Measurements on Rb2Te (phase not stated) find a density of 3.62 g/cm³ (pycnometric). We ran r2SCAN+rVV10 on rubidium telluride (Rb2Te) [P63/mmc] and found that its density is 4.00 g/cm³, its ΔE vs. competing phases is 10 meV atom⁻¹ and its crystal binding energy relative to isolated atoms is 2.58 eV per atom.
When CoCrO3 [R3c] is calculated with r²SCAN, the site magnetic moment (max.) is 2.35 μB, the magnetisation μ0M is 0.77 T and the energy by which FM order is favored over the best competing order is 16.7 meV per magnetic atom.
We ran r2SCAN+rVV10 on RbPbCl3 [Pnma] and found that its average volume per atom is 29.7 Å^3/atom.
We ran GGA-PBE on Zr2CoRhBi2 [I-42d] and found that its average volume per atom is 21.2 Å^3/atom.
We ran HSE on RbBr2Cl [P4mm] and found that its calculated minimum direct band gap is 2.74 eV.
We ran r²SCAN on LaMn2Al2 [I4/mmm] and found that its net spin moment is 0.00 μB per atom.
When GdPtSi [Pnma] is calculated with GGA-PBE, the net spin moment is 0.00 μB per atom.
We ran HSE on Li2CuTaSe4 [Pma2] and found that its calculated minimum direct band gap is 2.95 eV.